Calculated properties

[PBEsol] orthorhombic BaPdS₂ (space group #63), under biaxial strain of -1% in the (001) plane (remark: doubtful: the gap is so narrow that the bands may be inverted): orientationally averaged effective hole mass (harmonic average) = 1.037 m_0
[TASK] monoclinic LiTa₃O₈ (space group #14) (remark: doubtful): orientationally averaged effective hole mass (harmonic average) = 2.029 m_0
[PBEsol] K2PtBr6 (space group P4/mnc), +2.25% biaxial strain in the (001) plane, other dimensions held (remark: doubtful): orientationally averaged effective hole mass (harmonic average) = 1.184 m_0
[PBEsol] tetragonal Rb₂SrF₂I₂ (space group #139), constrained to the Rb₂CaF₂I₂ lattice: orientationally averaged effective hole mass (harmonic average) = 0.893 m_0, isotropic shear modulus μ (Hill approximation) = 16.33 GPa, isotropic Young's modulus in the Voigt–Reuss–Hill (VRH) scheme = 41.55 GPa, stiffness matrix element C11 = 77.64 GPa, stiffness matrix element C12 = 30.70 GPa